Crystal & Functional & Remark & Result \\
\hline
elementary step Ni(cyclo[CCHCHCHCH])(NO)(ads) → Ni(NO)(ads) + cyclo[CCHCHCHCH](ads) on the Ni(111) surface & harmonic transition-state theory on optB88-vdW//rev-vdW-DF2 & the same calculation in rev-vdW-DF2 missed its lab check on barriers; a ligand is bound by another atom than usual; close to its periodic image, so may depend on the cell's size & log₁₀ of the forward rate constant k$_{f}$ (s⁻¹) at 200 °C 0.2; log₁₀ of the forward rate constant k$_{f}$ (s⁻¹) at 300 °C 2.4; log₁₀ of the forward rate constant k$_{f}$ (s⁻¹) at 400 °C 4.0; log10(k$_{rev}$/s⁻¹) at 300 °C, per site at unit coverages 11.5 \\
surface reaction AlCl(ads) → Al(ads) + Cl(ads) on Co(0001) & harmonic transition-state theory on RPBE//rev-vdW-DF2 & - & log₁₀ of the forward rate constant k$_{f}$ (s⁻¹) at 200 °C 0.8; log₁₀ of the forward rate constant k$_{f}$ (s⁻¹) at 300 °C 2.8; log₁₀ of the forward rate constant k$_{f}$ (s⁻¹) at 400 °C 4.2; log10(k$_{rev}$/s⁻¹) at 300 °C, per site at unit coverages 11.6; log10 γ at 300 °C, γ = reaction probability per gas-surface collision 0.0 \\